Simulation summary

- Ba2CuAuSb2 (P-6m2), (10-10) surface, ending in Cu (out of CuSb) over Sb (out of AuSb) and 2 Ba and, on the other side, ending in Au (out of AuSb) over Sb (out of CuSb) and 2 Ba: r²SCAN+rVV10 average surface energy of the two slab faces 0.79 J/m², average tensile surface stress (τ11 + τ22)/2 -0.3 N/m
- η-MgZn2 (P63/mmc), (10-11) surface, ending in half a plane of Mg over 2 Zn and, on the other side, ending in half a plane of Mg over MgZn: r²SCAN average surface energy of the two slab faces 1.03 J/m², average tensile surface stress (τ11 + τ22)/2 1.7 N/m
- Sm2BiO2 (I4/mmm), (001) surface, ending in Sm over 2 O and, on the other side, ending in Bi over Sm: r²SCAN average surface energy of the two slab faces 1.29 J/m², average tensile surface stress (τ11 + τ22)/2 -0.4 N/m
- Li2MgIr (P-43m), (100) surface, ending in Li3Mg over 2 Li and, on the other side, ending in 2 Li over 2 Ir: r²SCAN average surface energy of the two slab faces 1.12 J/m², average tensile surface stress (τ11 + τ22)/2 1.1 N/m
- Ir2La6O(10-1) (P21/c), top layer O, then Ir and, on the other side, top layer Ir, then La: r²SCAN average surface energy of the two slab faces 0.87 J/m², average tensile surface stress (τ11 + τ22)/2 -0.4 N/m
- Ag3Sn(101) (Imm2), top layer AgSn, then 2 Ag and, on the other side, top layer 2 Ag, then AgSn: r²SCAN average surface energy of the two slab faces 0.54 J/m², average tensile surface stress (τ11 + τ22)/2 1.4 N/m
- AsMgPSn(110) (Cc), top layer Mg, then P and, on the other side, top layer As, then Mg, As and Sn: r²SCAN+rVV10 average surface energy of the two slab faces 1.02 J/m², average tensile surface stress (τ11 + τ22)/2 1.8 N/m
- AgAl3Sc4(010) (Pmmm), top layer Sc2Al2, then Sc2AgAl and, on the other side, top layer Sc2AgAl, then Sc2Al2: r²SCAN average surface energy of the two slab faces 1.34 J/m², average tensile surface stress (τ11 + τ22)/2 1.5 N/m
- Cr2MoO9Sr3(10-11) (P-3m1), top layer SrO, then CrO2, SrO and MoO2 and, on the other side, top layer CrO2, then SrO and MoO2: r²SCAN+U average surface energy of the two slab faces 1.48 J/m², occupied surface-state energy referenced to the valence band top 0.85 eV, average tensile surface stress (τ11 + τ22)/2 -0.5 N/m
- Ca8In3(001) (P-1), top layer 3 Ca, then In and, on the other side, top layer 2 Ca, then Ca: r²SCAN average surface energy of the two slab faces 0.60 J/m², average tensile surface stress (τ11 + τ22)/2 0.8 N/m
- yttrium tetraboride (YB4) (P4/mbm), (110) slab, top layer Y2B2, then B and, on the other side, top layer B, then 2 B: r²SCAN average surface energy of the two slab faces 2.62 J/m², average tensile surface stress (τ11 + τ22)/2 0.1 N/m
- InScSe2(10-11) (R3m), top layer Se, then In and, on the other side, top layer Se, then Sc: r²SCAN+rVV10 average surface energy of the two slab faces 0.58 J/m², average tensile surface stress (τ11 + τ22)/2 0.4 N/m
- AlNPr3(111) (Pm-3m), top layer N, then Pr3Al and, on the other side, top layer Pr3Al, then N: r²SCAN+rVV10 average surface energy of the two slab faces 1.49 J/m², average tensile surface stress (τ11 + τ22)/2 0.7 N/m
- Al10Au5Gd2Si2(001) (I4/mmm), top layer Gd, then Si and, on the other side, top layer Au, then 2 Al and Au: r²SCAN average surface energy of the two slab faces 1.48 J/m², average tensile surface stress (τ11 + τ22)/2 0.2 N/m
- AlCLa3(111) (Pm-3m), top layer C, then La3Al and, on the other side, top layer La3Al, then C: r²SCAN average surface energy of the two slab faces 0.83 J/m², average tensile surface stress (τ11 + τ22)/2 1.3 N/m
- ordered Ba0.5Sr0.5CuSF(101) (P4mm), top layer Ba, then Cu and, on the other side, top layer Sr, then F: r²SCAN average surface energy of the two slab faces 0.67 J/m², average tensile surface stress (τ11 + τ22)/2 0.2 N/m
- CoO6RuSr3(001) (C2/c), top layer Sr, then O and, on the other side, top layer O, then SrCo, pattern: 2 of 2 that end so: r²SCAN+U average surface energy of the two slab faces 1.20 J/m², occupied surface-state energy referenced to the valence band top 0.17 eV, average tensile surface stress (τ11 + τ22)/2 -0.1 N/m
- CoGa5Y(001) (P4/mmm), top layer 2 Ga, then Co and, on the other side, top layer YGa, then 2 Ga: r²SCAN average surface energy of the two slab faces 1.13 J/m², average tensile surface stress (τ11 + τ22)/2 1.9 N/m
- A15 Nb3Rh(111), top layer 3 Nb, then Rh and, on the other side, top layer Rh, then 3 Nb: r²SCAN average surface energy of the two slab faces 2.66 J/m², average tensile surface stress (τ11 + τ22)/2 2.7 N/m
- Fe3Ge2V2(01-12) (R3m), top layer half a plane of Fe, then 2 V and, on the other side, top layer half a plane of Fe, then 2 Ge: r²SCAN average surface energy of the two slab faces 2.79 J/m², average tensile surface stress (τ11 + τ22)/2 1.4 N/m
- Ba2AgMoO6 (C2/m), (001) surface, ending in Ag over O and, on the other side, ending in O over Ba: r²SCAN average surface energy of the two slab faces 0.68 J/m², average tensile surface stress (τ11 + τ22)/2 0.1 N/m
- Au2Ba3(0001) (R-3), top layer 3 Ba, then 3 Au and, on the other side, top layer Ba, then 3 Ba: r²SCAN average surface energy of the two slab faces 0.43 J/m², average tensile surface stress (τ11 + τ22)/2 0.6 N/m
- IrRh3Sr2(10-11) (R-3m), top layer Rh, then Sr and, on the other side, top layer Sr, then Rh2Ir: r²SCAN average surface energy of the two slab faces 1.22 J/m², average tensile surface stress (τ11 + τ22)/2 2.3 N/m
- UPtGe (Imm2), (011) surface, ending in Ge over U and, on the other side, ending in Pt over U: r²SCAN average surface energy of the two slab faces 1.24 J/m², average tensile surface stress (τ11 + τ22)/2 1.1 N/m